Simulation summary

PET-OMat-S (machine-learned potential) predicts that ordered NiGe0.5Si0.5 (space group Pmn2_1, No. 31) has an average volume per atom of 12.9 Å^3/atom.

PET-OMAD-S (machine-learned potential) gives MgSn2Br6 (space group P-31m, No. 162) an average volume per atom of 30.6 Å^3/atom.

r2SCAN+D3(BJ)-ATM gives ordered Cs2Sn0.5Ge0.5I5.5Cl0.5 (space group Cm, No. 8) an average volume per atom of 42.9 Å^3/atom.

DFT-LDA gives Zr2AlC MAX phase (space group P6_3/mmc, No. 194) an average volume per atom of 16.7 Å^3/atom.